Simulation summary

rhombohedral Mn₂Au₃Sb₃ (space group R3m) by r2SCAN+rVV10 -> cell volume per atom 23.1 A^3/atom
tetragonal Sc₂MnCo₅B₂ (space group P4/mbm) by r²SCAN -> cell volume per atom 11.2 A^3/atom
orthorhombic YIrS₃ (space group Pnma) by r²SCAN -> cell volume per atom 18.3 A^3/atom
BaSrTc2O6 (space group I4/mmm) by HSE06 -> cell volume per atom 12.7 A^3/atom